DFT results

With HISS, we obtain for interstitial boron close to the interface of SiO₂ with the (001) face of silicon (model 2) (0.6 Å into the Si from interface 1, bonded to 2 O + 1 Si at charge +1, bonded to 2 O + 1 Si at charge -1) (remark: one site in one model; includes a wider rearrangement of the stack; not converged with the cell's size; the same calculation in HSE06 missed its lab check) a thermodynamic transition level ε(+1/0) relative to the Si valence band maximum of 0.45 eV. With HISS, we obtain for missing N atom near the interface of a Si₃N₄ film on Si(111) (d = 2.4 Å from interface 1 into a-Si₃N₄, local coordination 3 × Si) (remark: one site in one model; one charge is only metastable; the same calculation in HSE06 missed its lab check) a thermodynamic transition level ε(+1/0) relative to the Si valence band maximum of 2.89 eV. With DFT-r2SCAN, we obtain for N on Si's site near the interface of Si4O5N2 on Si(001) (7.3 Å into the Si from interface 1) (remark: one site in one model; the same calculation in HSE06 missed its lab check) a thermodynamic transition level ε(0/-1) relative to the Si valence band maximum of 0.67 eV. Calculations on a near-interface V_Si in the ZrO₂/SiO₂/Si(001) gate stack (in Si, 1.7 Å from interface 1 (upper Si(001) face in contact with SiO₂), site coordinated by 4 Si) with DFT-r2SCAN (remark: one site in one model; a nearby site is lower; a lower state of another sort isn't counted; the defect moves or rebonds away from this site; includes a wider rearrangement of the stack; the same calculation in HSE06 missed its lab check) yield a thermodynamic transition level ε(+1/0) relative to the Si valence band maximum of 0.04 eV. With HISS, we obtain for an O vacancy near the interface of Hf₀.₅Zr₀.₅O₂/SiO₂ on Si(001) (2.1 Å into the amorphous SiO2 from interface 2, the first interface of SiO2 with Hf0.5Zr0.5O2, at a site bonded to 2 Si) (remark: one site in one model; a metastable level in HSE06; includes a wider rearrangement of the stack; not converged with the cell's size; the same calculation in HSE06 missed its lab check) a thermodynamic transition level ε(+2/+1) relative to the Si valence band maximum of 0.50 eV. With HISS, we obtain for interstitial H near the interface of Al2O3 on Si(001) (0.8 Å into the amorphous Al2O3 from interface 2, the lower (001) face of Si against Al2O3, bonded to 1 O at charge +1, bonded to 1 Si at charge -1) (remark: one site in one model; its depth differs with its charge; the same calculation in HSE06 missed its lab check) a thermodynamic transition level ε(+1/-1) relative to the Si valence band maximum of 0.39 eV. With DFT-HSE06, we obtain for missing O atom near the interface of a Si₂N₂O film on Si(001) (d = 1.8 Å from interface 2 into a-Si₂N₂O, local coordination 2 × Si) (remark: one site in one model; the defect moves or rebonds away from this site; its rebonding leaves an atom further out short of a bond; this method missed its lab check) a thermodynamic transition level ε(+1/0) relative to the Si valence band maximum of 0.65 eV and a thermodynamic transition level (+1/0), energy below the conduction band minimum of Si of 0.48 eV. Calculations on missing O atom near the interface of a HfSiO₄ film on Si(001) (0.7 Å into a-HfSiO₄ from interface 2 (lower Si(001)/a-HfSiO₄ interface), site bonded to 2 Hf and 1 Si) with TASK (remark: one site in one model; one charge is only metastable; not converged with the cell's size; a lower structure may be missing; the same calculation in HSE06 missed its lab check) yield a thermodynamic transition level ε(+2/+1) relative to the Si valence band maximum of -0.13 eV and a thermodynamic transition level ε(+2/0) relative to the Si valence band maximum of -0.27 eV. With HISS, we obtain for a Si vacancy–H complex near the HfO₂/Si(001) interface (in the silicon, 3.1 Å away from interface 1 with HfO₂, top (001) face) (remark: one site in one model; a metastable level in HSE06; the same calculation in HSE06 missed its lab check) a thermodynamic transition level ε(0/-1) relative to the Si valence band maximum of 1.09 eV. With DFT-HSE06, we obtain for Se on Si's site near the interface of pseudomorphic Si0.75Ge0.25 on Si(001) (2.0 Å into the Si from interface 1, at a site bonded to 4 Si) (remark: one site in one model; this method missed its lab check) a thermodynamic transition level ε(+1/0) relative to the Si valence band maximum of 0.90 eV and a thermodynamic transition level (+1/0), energy below the conduction band minimum of Si of 0.23 eV.